{"formula": "unsupported 5-cation-layer Hf0.5Zr0.5O2 (101) slab cleaved from the tetragonal P42/nmc phase", "case": "indexing cell: 3.6 × 3.6 × 5.2 Å, cation order: alternating Hf/Zr planes, NH3 coverage: 1 per 45 Å² cell on each face", "xc": "r2SCAN+rVV10", "remark": "not checked against measurements; it may have no barrier to the lower form; sensitive to the arrangement of H; only metastable", "cation interlayer distance d_1,2, counted from the higher-vacuum-level face [Å]": 2.925, "cation interlayer distance d_2,3, counted from the higher-vacuum-level face [Å]": 2.948, "cation interlayer distance d_3,4, counted from the higher-vacuum-level face [Å]": 2.940, "cation interlayer distance d_4,5, counted from the higher-vacuum-level face [Å]": 2.924}
{"formula": "freestanding (100)-oriented ZrO2 thin film 12 cation layers thick, cut from the ferroelectric orthorhombic Pca2_1 phase", "case": "polar along c, both faces bare", "xc": "r2SCAN+rVV10", "remark": "not checked against measurements", "d_1,2 (cation layers numbered from the surface, mean of both surfaces) [Å]": 2.669, "d_2,3 (cation layers numbered from the surface, mean of both surfaces) [Å]": 2.655, "d_3,4 (cation layers numbered from the surface, mean of both surfaces) [Å]": 2.643, "d_4,5 (cation layers numbered from the surface, mean of both surfaces) [Å]": 2.639, "d_5,6 (cation layers numbered from the surface, mean of both surfaces) [Å]": 2.636, "d_6,7 (cation layers numbered from the surface, mean of both surfaces) [Å]": 2.637}
{"formula": "freestanding (100)-oriented HfO2 thin film 2 cation layers thick, cut from the ferroelectric orthorhombic Pca2_1 phase", "case": "polar c axis, optimized in-plane lattice constants, as-cut surface areas used, unpassivated", "xc": "r2SCAN+rVV10", "remark": "not checked against measurements; the film left that phase as it relaxed, and what it became depends on the search", "d_1,2 (cation layers numbered from the surface, mean of both surfaces) [Å]": 2.389}